compound & symmetry & theory & result \\
\hline
Al1 N3 Ti4 & No. 194 & r2SCAN, from the optical spectrum & plasma frequency of the Drude term 1.68 eV \\
Ba4 Mn3 O10 & No. 64 & Boltzmann equation in r2SCAN+U & coherence fraction κ_C/κ_L at 300 K (r2SCAN+U, BTE) 13.44 %; average frequency-normalised phonon broadening at 300 K from r2SCAN+U Boltzmann transport calculations 1.85 % \\